Simulation summary

According to MACE-MPA-0+D3(BJ) (machine-learned potential), monoclinic LiBiI4 [C2/m] has a bulk modulus of 14 GPa.